Pb5In7 (Pmm2, no. 25), (001) biaxial strain, ε = +0.75% | r2SCAN+SOC | average DOS within approximately ±0.4 eV of the Fermi level: 0.452 states/eV per atom | half-trace of the in-plane stress tensor (compression negative): 0.325 GPa
AlRu2Y3 (P4/mmm, no. 123) | r2SCAN | bulk modulus K: 94 GPa
YCo3Ni2 (P6/mmm), spins 120° order | LDA | average DOS within approximately ±0.2 eV of the Fermi level: 1.717 states/eV per atom | highest spin moment of any atom: 0.013 μ_B | E − E(parallel-spin start): 80.81 meV per Co atom
Ag5FCl4 (I4/mmm), -1.2% biaxial strain in the (001) plane | GFN1-xTB (tight binding) | strain-induced change in total energy: 1.975 meV per atom | half-trace of the in-plane stress tensor (compression negative): -1.240 GPa
monoclinic CdSiO3, under uniaxial strain of +1% in the [010] direction | r2SCAN | CBM effective mass: 0.39 m₀
Ag3O2 (R-3m, no. 166) | MACE-MPA-0 (machine-learned potential) | lowest optical phonon frequency at Γ (imaginary shown as negative): 73.65 1/cm
InAuNi4 (C2/m, no. 12), external pressure of 7.5 GPa | vdW-DF-C09 | average volume per atom: 12.6 Å3/atom
InGa2AlSb4 (Ama2) | r2SCAN (remark: doubtful: the gap is so narrow that the bands may be inverted) | orientationally averaged effective hole mass (harmonic average): 0.077 m₀
Ga2InTeSe2 (P3m1, no. 156), (0001) biaxial strain, ε = -1% | rev-vdW-DF2 | strain-induced change in total energy: 1.597 meV per atom | half-trace of the in-plane stress tensor (compression negative): -0.858 GPa
In5PAs3Sb (Imm2, no. 44) | PET-OMAD-S (machine-learned potential) (remark: without LO-TO splitting) | highest Γ-point phonon frequency: 290 1/cm
WRhCoCu (F-43m), on the lattice of NbRhCoCu | r2SCAN-L | net magnetic moment μ: 0.28 μB/atom
Al4Ga2N3As3 (P3m1, no. 156) | PBEsol | a: 3.544 Å | c-axis length: 17.85 Å | volumetric mass density: 4.397 g/cc | mean nearest-neighbour distance: 2.082 Å | minimum first-shell distance around As: 2.327 Å | maximum first-shell bond length around arsenic: 2.467 Å
BiZn3Rh4 (I4/mmm, no. 139) | r2SCAN+SOC | E_form: -0.30 eV atom⁻¹
Sn4AgPt3Ba2 (P-4m2, no. 115) | AM05 | average DOS within approximately ±0.2 eV of the Fermi level: 0.496 states/eV per atom
Ta2Mg4O9 (P3c1, no. 158) | MACE-MPA-0 (machine-learned potential) | Debye temperature from elastic wave velocities: 546.4 K
Ga2InAu2 (P6_3/mmc, no. 194), under uniaxial strain of +1% in the [0001] direction | rev-vdW-DF2 | average volume per atom: 20.8 Å3/atom